Relaxed structures from a DFT study of the reaction O-H* + SiH3(NiPr2) → O-SiH3* + HNiPr2 (first ligand exchange) on hydroxylated monoclinic HfO2(-111), with 2.3 terminal OH and 2.3 bridging OH per nm²

They can include metastable forms and reference structures, such as a clean host or a free molecule. Learned potentials proposed many of the starting structures, and made any amorphous part.

A slab (C6H29Hf36NO78Si), relaxed in r2SCAN+rVV10 with the first 45 atoms held:
151
Lattice="11.8704 0 0 -4.9449 11.0328 0 0 0 30" pbc="T T F"
H 5.751 0.775 6.004
H 0.148 4.439 6
H 6.411 8.122 6.001
O 6.536 0.742 6.556
O 0.933 4.409 6.553
O 7.196 8.091 6.554
H 7.313 2.317 6.789
H 1.708 5.995 6.787
H -3.897 9.674 6.787
O 7.827 3.063 7.194
O 2.221 6.74 7.193
O -3.384 10.418 7.194
O 10.59 0.437 7.717
O 4.985 4.115 7.717
O -0.62 7.793 7.717
O 4.18 0.523 7.891
O -1.425 4.201 7.891
O 4.84 7.878 7.891
O 1.743 1.992 8.309
Hf 9.5 2.307 8.263
O 8.008 5.67 8.308
Hf 3.895 5.984 8.263
O 2.403 9.348 8.307
Hf -1.71 9.662 8.263
Hf 6.26 0.164 8.485
O 8.253 0.694 8.528
Hf 3.756 2.563 8.468
Hf 0.655 3.841 8.484
O 2.648 4.372 8.528
Hf -1.849 6.241 8.467
Hf 6.92 7.519 8.484
O -2.957 8.05 8.527
Hf 4.416 9.918 8.467
Hf 0.508 0.409 8.787
Hf 6.774 4.087 8.787
Hf 1.168 7.764 8.787
O 5.817 2.115 9.188
O 0.213 5.793 9.187
O 6.478 9.47 9.187
O -0.555 2.245 9.378
O 5.71 5.923 9.378
O 0.105 9.6 9.378
O 8.502 3.201 9.729
O 2.897 6.879 9.728
O -2.708 10.556 9.728
O 3.7 2.771 10.432
O -1.904 6.454 10.436
O 4.361 10.12 10.433
O 6.613 0.146 10.785
O 1.01 3.827 10.786
O 7.276 7.505 10.792
O 0.203 0.296 10.94
O 6.473 3.983 10.943
O 0.864 7.655 10.937
Hf 5.491 1.978 11.293
Hf -0.115 5.657 11.294
Hf 6.154 9.328 11.292
Hf -0.265 2.278 11.545
Hf 0.389 9.631 11.543
O 4.221 0.413 11.609
O -1.379 4.09 11.604
Hf 6 5.96 11.575
O 4.885 7.767 11.612
O 9.631 1.676 11.687
Hf 8.513 3.497 11.75
O 4.026 5.361 11.695
O -1.589 9.036 11.684
Hf 2.911 7.173 11.753
Hf -2.701 10.847 11.751
Hf 8.359 0.117 11.979
Hf 2.756 3.798 11.983
Hf -2.854 7.472 11.999
O 1.771 1.79 12.35
O 8.053 5.474 12.353
O 2.426 9.147 12.352
O 7.236 1.955 12.494
O 1.634 5.634 12.502
O -3.984 9.305 12.519
O 4.546 2.999 12.84
O -1.058 6.677 12.849
O 5.204 10.322 12.853
O -0.273 2.557 13.571
O 6.027 6.256 13.602
O 0.38 9.902 13.572
O 8.811 3.521 13.918
O 3.207 7.211 13.938
O -2.4 10.877 13.926
O 8.027 0 14.063
O 2.417 3.652 14.073
O -3.176 7.351 14.111
Hf 1.477 1.692 14.501
Hf 7.746 5.355 14.51
Hf 2.122 9.04 14.5
O 5.601 1.383 14.741
O 0.007 5.065 14.749
Hf 7.59 1.928 14.795
Hf 4.494 3.21 14.801
Hf 1.998 5.602 14.801
Hf -1.1 6.88 14.81
Hf -3.603 9.31 14.818
Hf 5.152 10.592 14.803
O 0.228 0.124 14.923
O 6.283 8.772 14.939
Hf -1.252 3.473 15.038
O 6.512 3.756 14.985
O 0.909 7.447 15.001
Hf -0.593 10.828 15.039
Hf 4.982 7.17 15.101
O 9.664 1.571 15.42
O 4.063 5.213 15.359
O -1.517 8.902 15.394
O 3.894 9.072 15.541
O 3.267 1.664 15.573
O -2.323 5.327 15.571
O 0.424 2.709 16.106
O 6.736 6.288 16.092
O 1.077 10.07 16.108
H 0.944 3.454 16.504
H 1.599 10.821 16.495
O 7.312 1.34 16.734
O 1.732 5.029 16.738
O -3.649 9.278 16.869
H 4.929 7.124 17.095
H 8.127 1.313 17.241
H -2.755 9.078 17.166
H 2.543 4.991 17.253
H 4.942 9.027 17.499
Si 6.361 6.475 17.695
H 7.194 8.635 17.987
H 6.54 10.841 18.055
H 7.721 6.121 18.228
H 5.5 5.491 18.416
H 9.821 0.189 18.525
C 5.293 9.122 18.525
N 6.469 8.178 18.613
C 5.727 10.568 18.731
H 3.866 7.664 19.247
H 3.28 9.326 19.208
H -2.821 7.499 19.374
C 4.149 8.703 19.427
H -3.026 9.259 19.497
H 6.044 10.778 19.755
C -3.289 8.3 19.947
C 7.071 8.122 20.007
H 7.145 5.982 20.39
H 4.389 8.825 20.486
H 6.659 8.986 20.53
H 5.593 6.728 20.79
C 6.672 6.878 20.788
H -2.882 8.278 20.959
H 6.996 7 21.823

A slab (C6H29Hf36NO78Si), relaxed in r2SCAN+rVV10 with the first 45 atoms held:
151
Lattice="11.8704 0 0 -4.9449 11.0328 0 0 0 30" pbc="T T F"
H 5.751 0.775 6.004
H 0.148 4.439 6
H 6.411 8.122 6.001
O 6.536 0.742 6.556
O 0.933 4.409 6.553
O 7.196 8.091 6.554
H 7.313 2.317 6.789
H 1.708 5.995 6.787
H -3.897 9.674 6.787
O 7.827 3.063 7.194
O 2.221 6.74 7.193
O -3.384 10.418 7.194
O 10.59 0.437 7.717
O 4.985 4.115 7.717
O -0.62 7.793 7.717
O 4.18 0.523 7.891
O -1.425 4.201 7.891
O 4.84 7.878 7.891
O 1.743 1.992 8.309
Hf 9.5 2.307 8.263
O 8.008 5.67 8.308
Hf 3.895 5.984 8.263
O 2.403 9.348 8.307
Hf -1.71 9.662 8.263
Hf 6.26 0.164 8.485
O 8.253 0.694 8.528
Hf 3.756 2.563 8.468
Hf 0.655 3.841 8.484
O 2.648 4.372 8.528
Hf -1.849 6.241 8.467
Hf 6.92 7.519 8.484
O -2.957 8.05 8.527
Hf 4.416 9.918 8.467
Hf 0.508 0.409 8.787
Hf 6.774 4.087 8.787
Hf 1.168 7.764 8.787
O 5.817 2.115 9.188
O 0.213 5.793 9.187
O 6.478 9.47 9.187
O -0.555 2.245 9.378
O 5.71 5.923 9.378
O 0.105 9.6 9.378
O 8.502 3.201 9.729
O 2.897 6.879 9.728
O -2.708 10.556 9.728
O 3.699 2.771 10.433
O -1.903 6.454 10.435
O 4.36 10.12 10.433
O 6.613 0.147 10.785
O 1.011 3.827 10.786
O 7.275 7.505 10.792
O 0.204 0.297 10.94
O 6.472 3.982 10.944
O 0.864 7.654 10.938
Hf 5.491 1.979 11.294
Hf -0.114 5.656 11.293
Hf 6.154 9.328 11.292
Hf -0.266 2.278 11.545
Hf 0.389 9.631 11.542
O 4.222 0.413 11.611
O -1.379 4.09 11.605
Hf 5.999 5.961 11.575
O 4.884 7.767 11.614
O 9.631 1.676 11.685
Hf 8.513 3.497 11.748
O 4.025 5.36 11.693
O -1.589 9.036 11.682
Hf 2.91 7.172 11.754
Hf -2.701 10.847 11.751
Hf 8.36 0.118 11.979
Hf 2.756 3.798 11.983
Hf -2.853 7.473 11.997
O 8.053 5.474 12.349
O 1.772 1.79 12.352
O 2.426 9.147 12.352
O 7.236 1.955 12.496
O 1.633 5.632 12.503
O -3.982 9.305 12.517
O 4.547 2.999 12.842
O -1.057 6.677 12.849
O 5.206 10.33 12.852
O -0.272 2.559 13.571
O 6.024 6.252 13.601
O 0.376 9.897 13.573
O 8.811 3.52 13.917
O 3.206 7.205 13.937
O -2.4 10.875 13.927
O 2.42 3.655 14.077
O -3.175 7.35 14.11
O 3.082 11.031 14.064
Hf 1.477 1.691 14.503
Hf 7.748 5.35 14.502
Hf 2.119 9.037 14.497
O 5.6 1.382 14.745
Hf 7.591 1.925 14.797
Hf 4.496 3.21 14.803
O 0.007 5.067 14.755
Hf 2 5.602 14.804
Hf -1.101 6.881 14.81
Hf -3.608 9.306 14.817
Hf 5.153 10.589 14.804
O 0.23 0.123 14.929
O 6.281 8.769 14.907
Hf -1.252 3.472 15.038
O 6.513 3.752 14.986
O 0.908 7.447 15.003
Hf -0.593 10.826 15.039
Hf 4.986 7.181 15.104
O 9.667 1.571 15.416
O 4.065 5.217 15.375
O -1.526 8.905 15.41
O 3.894 9.063 15.53
O 3.266 1.663 15.575
O -2.324 5.328 15.57
O 0.425 2.711 16.106
O 6.731 6.272 16.082
O 1.077 10.067 16.105
H 0.945 3.457 16.503
H 1.601 10.818 16.493
O 7.319 1.328 16.733
O 1.734 5.032 16.745
O -3.701 9.211 16.868
H 5.001 7.214 17.113
H 8.134 1.284 17.24
H 2.551 4.982 17.25
H -2.798 9.052 17.163
H 4.671 9.524 17.554
Si 6.304 6.288 17.677
H 7.124 8.473 17.964
H 7.546 5.606 18.187
H 6.082 10.436 18.165
H 5.265 5.415 18.303
C 5.193 9.866 18.449
N 6.681 7.87 18.713
H 3.789 7.517 18.823
H 4.519 10.529 18.995
H 8.578 7.134 19.079
C 5.553 8.681 19.335
H -3.301 9.676 19.325
C 7.831 7.658 19.677
C 4.332 7.854 19.706
C -3.435 8.976 20.15
H 4.595 6.983 20.305
H 3.658 8.479 20.295
H 5.972 9.078 20.261
H 7.013 5.819 20.482
H -2.457 8.773 20.589
C 7.425 6.765 20.834
H -4.037 9.462 20.92
H 8.302 6.546 21.445
H 6.69 7.254 21.476

A slab (C6H29Hf36NO78Si), relaxed in r2SCAN+rVV10 with the first 45 atoms held:
151
Lattice="11.8704 0 0 -4.9449 11.0328 0 0 0 30" pbc="T T F"
H 5.751 0.775 6.004
H 0.148 4.439 6
H 6.411 8.122 6.001
O 6.536 0.742 6.556
O 0.933 4.409 6.553
O 7.196 8.091 6.554
H 7.313 2.317 6.789
H 1.708 5.995 6.787
H -3.897 9.674 6.787
O 7.827 3.063 7.194
O 2.221 6.74 7.193
O -3.384 10.418 7.194
O 10.59 0.437 7.717
O 4.985 4.115 7.717
O -0.62 7.793 7.717
O 4.18 0.523 7.891
O -1.425 4.201 7.891
O 4.84 7.878 7.891
O 1.743 1.992 8.309
Hf 9.5 2.307 8.263
O 8.008 5.67 8.308
Hf 3.895 5.984 8.263
O 2.403 9.348 8.307
Hf -1.71 9.662 8.263
Hf 6.26 0.164 8.485
O 8.253 0.694 8.528
Hf 3.756 2.563 8.468
Hf 0.655 3.841 8.484
O 2.648 4.372 8.528
Hf -1.849 6.241 8.467
Hf 6.92 7.519 8.484
O -2.957 8.05 8.527
Hf 4.416 9.918 8.467
Hf 0.508 0.409 8.787
Hf 6.774 4.087 8.787
Hf 1.168 7.764 8.787
O 5.817 2.115 9.188
O 0.213 5.793 9.187
O 6.478 9.47 9.187
O -0.555 2.245 9.378
O 5.71 5.923 9.378
O 0.105 9.6 9.378
O 8.502 3.201 9.729
O 2.897 6.879 9.728
O -2.708 10.556 9.728
O 3.701 2.77 10.431
O -1.903 6.456 10.435
O 4.36 10.125 10.434
O 6.615 0.146 10.786
O 1.01 3.827 10.784
O 7.276 7.506 10.792
O 0.202 0.296 10.94
O 6.474 3.983 10.944
O 0.864 7.655 10.937
Hf 5.495 1.977 11.292
Hf -0.116 5.656 11.293
Hf 6.153 9.329 11.292
Hf -0.267 2.279 11.545
Hf 0.389 9.631 11.541
O 4.222 0.412 11.607
O -1.382 4.09 11.599
Hf 6.002 5.961 11.576
O 4.885 7.766 11.611
O 9.63 1.676 11.695
O 4.028 5.358 11.696
O -1.588 9.036 11.686
Hf -2.701 10.847 11.75
Hf 8.511 3.499 11.752
Hf 2.912 7.17 11.752
Hf 8.358 0.119 11.987
Hf 2.755 3.797 11.979
Hf -2.854 7.472 12
O 1.774 1.789 12.347
O 8.053 5.477 12.354
O 2.428 9.145 12.35
O 7.234 1.956 12.5
O 1.634 5.632 12.499
O -3.983 9.306 12.518
O 4.548 2.992 12.837
O -1.058 6.676 12.849
O 5.197 10.316 12.855
O -0.26 2.579 13.566
O 6.028 6.255 13.604
O 0.386 9.906 13.572
O 8.808 3.533 13.923
O 3.209 7.203 13.932
O -2.391 10.88 13.924
O 2.421 3.654 14.069
O -3.173 7.354 14.114
O 3.068 11.028 14.079
Hf 1.477 1.695 14.499
Hf 7.747 5.359 14.518
Hf 2.129 9.03 14.489
O 5.605 1.386 14.776
Hf 7.612 1.933 14.813
Hf 4.496 3.213 14.792
O 0.008 5.066 14.751
Hf 1.998 5.6 14.8
Hf -1.098 6.88 14.811
Hf -3.6 9.313 14.819
Hf 5.153 10.589 14.804
O 0.232 0.124 14.902
O 6.29 8.769 14.949
Hf -1.251 3.472 15.04
O 6.511 3.757 14.991
O 0.912 7.447 15
Hf -0.593 10.828 15.032
Hf 4.984 7.167 15.103
O 9.684 1.556 15.354
O 4.065 5.212 15.363
O -1.508 8.905 15.396
O 3.893 9.058 15.532
O 3.267 1.668 15.575
O -2.32 5.33 15.573
O 0.425 2.705 16.105
O 6.739 6.292 16.101
O 1.089 10.065 16.117
H 0.944 3.449 16.506
H 1.65 10.774 16.497
O 1.734 5.027 16.737
O 7.444 1.501 16.793
O -3.641 9.313 16.866
H 4.931 7.134 17.098
H -2.755 9.096 17.174
H 6.663 1.796 17.268
H 2.544 4.995 17.254
H 4.895 9.036 17.449
Si 6.372 6.531 17.702
H 7.158 8.711 17.979
H 6.477 10.892 17.975
H 7.744 6.235 18.238
H 9.731 0.235 18.341
H 5.542 5.532 18.44
C 5.237 9.176 18.472
N 6.429 8.256 18.598
C 5.634 10.639 18.625
H 3.22 9.374 19.132
H 3.823 7.719 19.224
H -2.855 7.647 19.427
C 4.092 8.766 19.377
H -3.102 9.405 19.492
H 5.904 10.903 19.651
C 7.011 8.244 20.002
C -3.353 8.454 19.965
H 7.129 6.115 20.427
H 4.321 8.922 20.433
H 6.57 9.111 20.498
H 5.552 6.832 20.788
C 6.627 7.007 20.801
H -2.967 8.471 20.986
H 6.932 7.154 21.839

A slab (C6H29Hf36NO78Si), relaxed in r2SCAN+rVV10 with the first 45 atoms held:
151
Lattice="11.8704 0 0 -4.9449 11.0328 0 0 0 30" pbc="T T F"
H 5.751 0.775 6.004
H 0.148 4.439 6
H 6.411 8.122 6.001
O 6.536 0.742 6.556
O 0.933 4.409 6.553
O 7.196 8.091 6.554
H 7.313 2.317 6.789
H 1.708 5.995 6.787
H -3.897 9.674 6.787
O 7.827 3.063 7.194
O 2.221 6.74 7.193
O -3.384 10.418 7.194
O 10.59 0.437 7.717
O 4.985 4.115 7.717
O -0.62 7.793 7.717
O 4.18 0.523 7.891
O -1.425 4.201 7.891
O 4.84 7.878 7.891
O 1.743 1.992 8.309
Hf 9.5 2.307 8.263
O 8.008 5.67 8.308
Hf 3.895 5.984 8.263
O 2.403 9.348 8.307
Hf -1.71 9.662 8.263
Hf 6.26 0.164 8.485
O 8.253 0.694 8.528
Hf 3.756 2.563 8.468
Hf 0.655 3.841 8.484
O 2.648 4.372 8.528
Hf -1.849 6.241 8.467
Hf 6.92 7.519 8.484
O -2.957 8.05 8.527
Hf 4.416 9.918 8.467
Hf 0.508 0.409 8.787
Hf 6.774 4.087 8.787
Hf 1.168 7.764 8.787
O 5.817 2.116 9.188
O 0.213 5.793 9.187
O 6.478 9.47 9.187
O -0.556 2.245 9.378
O 5.71 5.923 9.378
O 0.104 9.6 9.378
O 8.502 3.201 9.728
O 2.897 6.879 9.728
O -2.708 10.556 9.728
O 3.697 2.764 10.434
O -1.906 6.448 10.437
O 4.361 10.12 10.435
O 6.613 0.146 10.786
O 1.006 3.828 10.787
O 7.277 7.503 10.791
O 0.206 0.298 10.939
O 6.47 3.976 10.937
O 0.865 7.657 10.94
Hf 5.49 1.975 11.294
Hf -0.118 5.658 11.299
Hf 6.155 9.331 11.297
Hf -0.268 2.277 11.543
Hf 5.998 5.954 11.544
O 4.224 0.413 11.619
O -1.383 4.09 11.616
O 4.887 7.769 11.618
Hf 0.391 9.633 11.56
O 9.626 1.678 11.675
O 4.019 5.361 11.674
Hf 2.906 7.175 11.75
O -1.583 9.036 11.687
Hf 8.51 3.491 11.75
Hf -2.697 10.849 11.753
Hf 8.361 0.116 11.984
Hf 2.754 3.8 11.98
Hf -2.846 7.471 11.997
O 1.77 1.794 12.354
O 8.034 5.467 12.356
O 2.434 9.15 12.355
O 7.232 1.945 12.503
O 1.628 5.635 12.504
O -3.968 9.307 12.509
O 4.552 3.01 12.841
O 5.214 10.358 12.847
O -1.057 6.673 12.859
O -0.278 2.541 13.573
O 5.98 6.208 13.577
O 0.391 9.904 13.59
O 8.797 3.504 13.91
O 3.201 7.203 13.92
O -2.402 10.893 13.937
O 2.423 3.675 14.071
O -3.194 7.323 14.095
O 3.093 11.015 14.084
Hf 1.47 1.688 14.507
Hf 7.732 5.348 14.503
Hf 2.129 9.038 14.507
O 5.593 1.396 14.758
Hf 7.589 1.921 14.803
Hf 4.496 3.226 14.801
O -0.002 5.065 14.774
Hf 1.988 5.609 14.8
Hf -1.117 6.877 14.831
O 6.265 8.746 14.751
Hf -3.605 9.281 14.811
Hf 5.162 10.564 14.81
O 0.245 0.098 14.999
Hf -1.266 3.459 15.034
O 6.51 3.77 15.012
Hf 5.009 7.15 15.035
O 0.908 7.45 15.018
Hf -0.608 10.84 15.068
O -1.53 8.898 15.339
O 9.666 1.566 15.415
O 4.06 5.252 15.413
O 3.258 1.712 15.554
O -2.358 5.3 15.551
O 3.928 9.018 15.574
O 0.416 2.71 16.105
O 6.688 6.393 16.105
O 1.11 10.072 16.099
H 0.935 3.457 16.5
H 7.206 7.136 16.503
H 1.621 10.827 16.499
O 7.316 1.331 16.739
O 1.731 5.024 16.746
O -3.868 8.742 16.749
H -1.467 10.781 17.129
H 2.555 4.953 17.236
H 8.121 1.285 17.261
H -1.852 7.003 17.343
H -3.106 8.76 17.343
H -0.204 6.237 17.357
H 0.032 8.646 17.518
C -0.946 6.813 17.926
C -0.33 8.119 18.406
Si -1.229 10.661 18.606
H -1.254 6.16 18.748
H 5.034 0.275 18.837
H 1.606 7.253 18.759
N -1.347 9.004 19.017
H 2.637 0.409 19.249
C 0.879 7.863 19.3
H 8.002 8 19.367
H 1.36 8.8 19.586
H -3.829 9.633 20.031
H 0.603 7.321 20.208
C -3.492 8.606 20.192
C -1.972 8.541 20.274
H -1.689 7.489 20.382
H 7.929 8.247 21.121
C -1.449 9.289 21.5
H -1.748 10.34 21.467
H -0.361 9.245 21.554
H -1.858 8.863 22.418
